* Cu2DySi2 in I4/mmm: r2SCAN meta-GGA density 7.42 g cm⁻³, energy relative to the most stable decomposition products -122 meV atom⁻¹, density of states at the Fermi level 0.23 per eV per atom
* PZO in Amm2: HSE06 hybrid DFT computed minimum vertical gap between the valence and conduction bands 3.97 eV, bandgap calculated with spin–orbit coupling (SOC) 3.41 eV
* AsCuGeTe in R3m: r2SCAN meta-GGA magnetic moment per atom 0.00 μB per atom
* Cs2NaInF6 in Fm-3m, (110) surface: r2SCAN meta-GGA surface formation energy 0.42 J/m^2
* BeCd3S4 in I-42m, anion: S: HSE06 hybrid DFT hydrolysis reaction energy ΔE for H2S generation -1.18 eV per H₂O
* Ag2MgGeO4 in Pc, (010) surface: r2SCAN meta-GGA surface formation energy 0.78 J/m^2
* SrBi2Se4 in R-3m: r2SCAN+rVV10 G-modulus 22 GPa, elastic modulus 54 GPa
* ScInSn in Cmcm: r2SCAN meta-GGA area-averaged γ of the equilibrium crystal shape (ECS) 0.82 J/m^2, fraction of the Wulff shape covered by the predominant {hkl} family 39 %, Wulff shape flatness 1.23, elongation of the Wulff shape 1.15, sphericity of the equilibrium crystal shape 0.92, energy of formation for a particle 5 nanometres in size -0.322 eV per atom
* BiPd6Zr in P4/mmm: r2SCAN+rVV10 G-modulus 61 GPa, elastic modulus 164 GPa
* Ag2CdS3SeSi in Pmn2_1: HSE06 hybrid DFT computed bandgap 1.90 eV
* In4SbTe3 (100) in I4/mmm: r2SCAN meta-GGA non-dissociative NH3 adsorption energy with the r2SCAN functional -0.55 eV
* GeMn3Ti2 in R-3m: r2SCAN meta-GGA (remark: 61% if the elements aren't told apart) fraction of the Wulff shape covered by the predominant {hkl} family 42 %